Q: What does hybrid DFT (HSE06) give for the neutral Cu_S defect (next to 2 Cu, 1 Ga and 1 Mn) in CuMnGaS3 (space group P1) (36-atom simulation cell)?
A: The calculated gap between filled and empty levels is 0.869 eV, the net spin moment of the cell is 1 μB and the largest spin moment on one atom is 4.298 μB.

Q: What does PBEsol+D3 give for the neutral Zn_Se defect (site 2 of 3) in Zn2SSe (space group P1) (36-atom simulation cell)?
A: The calculated gap between filled and empty levels is 0.000 eV.

Task: estimate the DD-r2SCANH result for Ga substituting for Te in Cs2TeO3 (space group P3) (1 in 6).
Answer: calculated gap between filled and empty levels 3.233 eV, net spin moment of the cell 1 μB and largest spin moment on one atom 0.289 μB

Task: estimate the DFT (r2SCAN) result for PbSe3 (space group Pnma).
Answer: calculated gap between filled and empty levels 0.148 eV

Q: What does DFT (LDA) give for PtNi3O6 (space group R3)?
A: The calculated gap between filled and empty levels is 0.056 eV.

Q: What does hybrid DFT (HSE06) give for B substituting for Si in Cu2FeSiS4 (space group Pmn21) (1 in 4)?
A: The calculated gap between filled and empty levels is 0.904 eV, the net spin moment of the cell is 17 μB and the largest spin moment on one atom is 3.811 μB.

Task: estimate the DFT (LDA) result for the Ga_Al defect in BaAl (space group R-3m) (1 in every 14 substituted).
Answer: calculated gap between filled and empty levels 0.000 eV

Q: What does DFT (PBEsol) give for Si substituting for N in P4N3Cl11 (space group R3) (1 in 6)?
A: The calculated gap between filled and empty levels is 0.917 eV.

Task: estimate the r2SCANh result for the Mg_Li defect in Na2Li2RuO4 (space group C2/m) (1 in every 6 substituted) (remark: not the ground state).
Answer: calculated gap between filled and empty levels 0.342 eV, net spin moment of the cell 5 μB and largest spin moment on one atom 1.167 μB

Q: What does DFT (PBEsol) give for the Cl_Se defect in HgZnSe2 (space group P-4m2) (1 in every 16 substituted)?
A: The calculated gap between filled and empty levels is 0.000 eV.

Task: estimate the BLYP result for the Sb_Cd defect in rock-salt CdS (dopant: Sb, 6.25%).
Answer: calculated gap between filled and empty levels 0.000 eV

Task: estimate the r2SCAN+D3(BJ) result for Nb2RuSi2 (space group C2/m).
Answer: calculated gap between filled and empty levels 0.000 eV

Task: estimate the DFT (LDA) result for SrRh2P2 (space group P3221).
Answer: calculated gap between filled and empty levels 0.096 eV

Q: What does hybrid DFT (HSE06) give for the neutral V_Zn defect (site 1 of 3) in Cd4Zn3Se2Te5 (space group R3m) (42-atom simulation cell)?
A: The calculated gap between filled and empty levels is 0.000 eV.

Task: estimate the BEEF-vdW result for La2Ni2O5 (space group C2/c) (remark: doubtful: the moment doesn't fit the electron count, so bands are partly filled on this k-mesh).
Answer: calculated gap between filled and empty levels 0.000 eV

Q: What does DFT (PBEsol) give for In4GaPSb4 (space group Cm)?
A: The calculated gap between filled and empty levels is 0.000 eV.

Task: estimate the M08-SO result for the W_Nb defect in Rb2NbSeCl5 (space group I4mm) (1 in every 4 substituted).
Answer: calculated gap between filled and empty levels 4.866 eV, net spin moment of the cell 1 μB and largest spin moment on one atom 1.071 μB

Task: estimate the OFR2 result for the Rh_Si defect in beta-Y2Si2O7 (1 in every 6 substituted).
Answer: calculated gap between filled and empty levels 0.851 eV

Q: What does hybrid DFT (HSE06) give for the Tl_Ge defect in Cd2GeAs4 (space group Pnma) (1 in every 4 substituted) (remark: doubtful)?
A: The calculated gap between filled and empty levels is 0.000 eV.

Q: What does vdW-DF-cx give for the Bi_Sn defect in antiperovskite Ca3SnO (1 in every 8 substituted)?
A: The calculated gap between filled and empty levels is 0.000 eV.

Task: estimate the hybrid DFT (HSE06) result for the Si_In defect (site 8 of 8) in In8PAs3Sb4 (space group Pmm2) (1 in every 16 substituted).
Answer: calculated gap between filled and empty levels 0.000 eV

Task: estimate the HSEsol result for In4NP2As (space group P1).
Answer: calculated gap between filled and empty levels 0.035 eV

Q: What does DFT (LDA) give for the neutral F_i defect in Ge7S2Se3Te2 (space group Cm) (42-atom simulation cell)?
A: The calculated gap between filled and empty levels is 0.000 eV.

Q: What does BLYP give for In5AlAs6 (space group P31m)?
A: The calculated gap between filled and empty levels is 0.000 eV.